DFT results

Formula	Space group	Theory	Result
AgGaTe2	P21/c	r²SCAN+rVV10	field gradient Vzz (Ag) 4.80 ×10²¹ V/m²; field gradient's asymmetry (Ag) 0.27; field gradient Vzz (Ga) 1.99 ×10²¹ V/m²; field gradient's asymmetry (Ga) 0.73; quadrupole coupling size (Ga) 8.22 MHz; highest NQR line (Ga) 4.46 MHz
CrPd3H	Pm-3m, cubic	r2SCAN	field gradient Vzz (Cr) 0.00 ×10²¹ V/m²; field gradient Vzz (Pd) -2.07 ×10²¹ V/m²; field gradient's asymmetry (Pd) 0.00; quadrupole coupling size (Pd) 33.0 MHz; highest NQR line (Pd) 9.91 MHz; field gradient Vzz (H) 0.00 ×10²¹ V/m²
KNaFe2Cl6	C2/c, monoclinic	r²SCAN+U+rVV10	field gradient Vzz (K) 0.51 ×10²¹ V/m²; field gradient's asymmetry (K) 0.17; quadrupole coupling size (K) 0.739 MHz; highest NQR line (K) 0.371 MHz; field gradient Vzz (Na) 0.23 ×10²¹ V/m²; field gradient's asymmetry (Na) 0.96
In8Sb	I4/mmm, tetragonal	r2SCAN	field gradient Vzz (Sb) 5.66 ×10²¹ V/m²; field gradient's asymmetry (Sb) 0.00; quadrupole coupling size (Sb) 74.3 MHz; highest NQR line (Sb) 22.3 MHz
Ti4WGa3	I4/mmm	r2SCAN	field gradient Vzz (Ti) -3.79 ×10²¹ V/m²; field gradient's asymmetry (Ti) 0.64; quadrupole coupling size (Ti) 22.6 MHz; highest NQR line (Ti) 4.64 MHz; field gradient Vzz (W) 2.14 ×10²¹ V/m²; field gradient's asymmetry (W) 0.00
C11H11CdN3O8	P-1, triclinic	r²SCAN+rVV10	field gradient Vzz (Cd) -10.1 ×10²¹ V/m²; field gradient's asymmetry (Cd) 0.52
Sr4La2Bi3O2	I4/mmm, tetragonal	r²SCAN+rVV10	field gradient Vzz (Sr) 4.71 ×10²¹ V/m²; field gradient's asymmetry (Sr) 0.96; quadrupole coupling size (Sr) 34.8 MHz; highest NQR line (Sr) 5.33 MHz; field gradient Vzz (La) -17.2 ×10²¹ V/m²; field gradient's asymmetry (La) 0.00
Y2Te4O11	C2/c	r2SCAN	field gradient Vzz (Y) 3.89 ×10²¹ V/m²; field gradient's asymmetry (Y) 0.87
LiSr4Si4N8F	P4nc, tetragonal	r2SCAN	field gradient Vzz (Li) 0.156 ×10²¹ V/m²; field gradient's asymmetry (Li) 0.00; quadrupole coupling size (Li) 0.151 MHz; highest NQR line (Li) 0.076 MHz; field gradient Vzz (Sr) 8.75 ×10²¹ V/m²; field gradient's asymmetry (Sr) 0.50
Rb2KAsO4	I-42m, tetragonal	r2SCAN	field gradient Vzz (Rb) 13.5 ×10²¹ V/m²; field gradient's asymmetry (Rb) 0.00; quadrupole coupling size (Rb) 43.6 MHz; highest NQR line (Rb) 21.8 MHz; field gradient Vzz (K) -4.87 ×10²¹ V/m²; field gradient's asymmetry (K) 0.00
NaVH3BP2O10	C2/c, monoclinic	r²SCAN+U	field gradient Vzz (Na) -0.33 ×10²¹ V/m²; field gradient's asymmetry (Na) 0.53; quadrupole coupling size (Na) 0.821 MHz; highest NQR line (Na) 0.429 MHz; field gradient Vzz (V) -7.73 ×10²¹ V/m²; field gradient's asymmetry (V) 0.19
LaCu2Sn2	P4/nmm, tetragonal	r2SCAN	field gradient Vzz (La) 4.07 ×10²¹ V/m²; field gradient's asymmetry (La) 0.00; quadrupole coupling size (La) 20.3 MHz; highest NQR line (La) 4.35 MHz
La6SiP2Se3	C2/m, monoclinic	r²SCAN+rVV10	field gradient Vzz (Si) 0.22 ×10²¹ V/m²; field gradient's asymmetry (Si) 0.30; field gradient Vzz (P) 0.52 ×10²¹ V/m²; field gradient's asymmetry (P) 0.39
Mg2NbN3	C2/m, monoclinic	r2SCAN	field gradient Vzz (Nb) -0.94 ×10²¹ V/m²; field gradient's asymmetry (Nb) 0.23; quadrupole coupling size (Nb) 7.26 MHz; highest NQR line (Nb) 1.21 MHz
LaNi2GeN	Cmcm	r2SCAN	field gradient Vzz (La) 13.8 ×10²¹ V/m²; field gradient's asymmetry (La) 0.50; quadrupole coupling size (La) 68.9 MHz; highest NQR line (La) 14.4 MHz; field gradient Vzz (Ni) -2.11 ×10²¹ V/m²; field gradient's asymmetry (Ni) 0.12
Pd3In2Sb2	P2_1/c, monoclinic	r2SCAN	field gradient Vzz (In) 14.0 ×10²¹ V/m²; field gradient's asymmetry (In) 0.25; quadrupole coupling size (In) 261 MHz; highest NQR line (In) 43.3 MHz; field gradient Vzz (Sb) 20.7 ×10²¹ V/m²; field gradient's asymmetry (Sb) 0.12
C12H10Cl2CuN2O5	P-1	r²SCAN+rVV10	field gradient Vzz (Cu) -9.06 ×10²¹ V/m²; field gradient's asymmetry (Cu) 0.02; quadrupole coupling size (Cu) 48.2 MHz; highest NQR line (Cu) 24.1 MHz
Fe2Pd6B	Fm-3m, cubic	r2SCAN	field gradient Vzz (Fe) 9.40 ×10²¹ V/m²; field gradient's asymmetry (Fe) 0.00; field gradient Vzz (Pd) -2.51 ×10²¹ V/m²; field gradient's asymmetry (Pd) 0.31; quadrupole coupling size (Pd) 40.0 MHz; highest NQR line (Pd) 11.8 MHz
ScCrRu2C	P4/mmm	r2SCAN	field gradient Vzz (Sc) -1.49 ×10²¹ V/m²; field gradient's asymmetry (Sc) 0.00; quadrupole coupling size (Sc) 7.92 MHz; highest NQR line (Sc) 1.70 MHz; field gradient Vzz (Cr) -8.61 ×10²¹ V/m²; field gradient's asymmetry (Cr) 0.00
RuSb2Te	Immm, orthorhombic	r²SCAN+rVV10	field gradient Vzz (Ru) 8.52 ×10²¹ V/m²; field gradient's asymmetry (Ru) 0.32; quadrupole coupling size (Ru) 94.7 MHz; highest NQR line (Ru) 27.9 MHz; field gradient Vzz (Te) -26.1 ×10²¹ V/m²; field gradient's asymmetry (Te) 0.74
HfZrZn	Fmmm, orthorhombic	r2SCAN	field gradient Vzz (Hf) 12.5 ×10²¹ V/m²; field gradient's asymmetry (Hf) 0.57; quadrupole coupling size (Hf) 1016 MHz; highest NQR line (Hf) 210 MHz; field gradient Vzz (Zr) -6.99 ×10²¹ V/m²; field gradient's asymmetry (Zr) 1
Gd2Tl	P6_3/mmc, hexagonal	r2SCAN	field gradient Vzz (Tl) 7.38 ×10²¹ V/m²; field gradient's asymmetry (Tl) 0.05
Ca2GaBr	P21/m	r²SCAN+rVV10	field gradient Vzz (Ga) -5.23 ×10²¹ V/m²; field gradient's asymmetry (Ga) 0.30; quadrupole coupling size (Ga) 21.6 MHz; highest NQR line (Ga) 11.0 MHz; field gradient Vzz (Br) 0.63 ×10²¹ V/m²; field gradient's asymmetry (Br) 0.91
Na2AgAs	Cmcm, orthorhombic	r2SCAN	field gradient Vzz (Na) -0.64 ×10²¹ V/m²; field gradient's asymmetry (Na) 0.34; quadrupole coupling size (Na) 1.60 MHz; highest NQR line (Na) 0.816 MHz; field gradient Vzz (Ag) -19.7 ×10²¹ V/m²; field gradient's asymmetry (Ag) 0.37